tetragonal Eu5Sn3H (space group I4/mcm), (001) surface plane, EuSn2 termination above 2 Eu; r2SCAN meta-GGA; work function Φ: 3.5 eV
tetragonal AgIn2PSe2 (space group I-4m2), Ag-on-In antisite; r²SCAN+rVV10 with HSE06 band edges (remark: further charges may be stable); (-1/-2) thermodynamic transition level above the valence band edge: 0.84 eV; (-1/-2) thermodynamic transition level below the conduction band edge: 0.01 eV